{"formula": "a shorted capacitor of wurtzite Al0.86Sc0.14N (0001) between Co(0001) electrodes", "case": "8 cation planes thick, ordered alloy with zigzag chains of the rarer cation, hcp Co strained to fit the film, abrupt single-domain model, planes counted from the interface that the polarization points away from", "xc": "r2SCAN+rVV10", "remark": "not checked against measurements; an electrode reconstructed", "electronic density of states D(EF) in cation layer 7 [per eV per cation]": 0.0053, "electronic density of states D(EF) in cation layer 8 [per eV per cation]": 0.024}